CBr3F3Si (C2/m) by HSE06+D3 -> mass density 2.770 g/cm3, mean nearest-neighbour distance 1.733 Å, cell length a 12.26 Å, b 9.920 Å, c-axis lattice parameter 6.666 Å, angle between the a and c axes of the conventional cell 95.09 °
SnRh (C2/m) by r²SCAN -> mass density 10.58 g/cm3, mean nearest-neighbour distance 2.700 Å, cell length a 9.612 Å, b 3.367 Å, c-axis lattice parameter 4.410 Å, angle between the a and c axes of the conventional cell 102.8 °
Ti3MnS6 (R-3) by GGA-PBEsol -> mass density 4.002 g/cm3, mean nearest-neighbour distance 2.372 Å, cell length a 5.784 Å, c-axis lattice parameter 16.80 Å, average nearest-neighbor distance at the 6-coordinate Mn site 2.353 Å
Na4KBr5 (Immm) by HSE -> mass density 3.037 g/cm3, mean nearest-neighbour distance 3.000 Å, cell length a 4.306 Å, b 6.207 Å, c-axis lattice parameter 21.71 Å, average nearest-neighbor distance at the 6-coordinate Br site 3.075 Å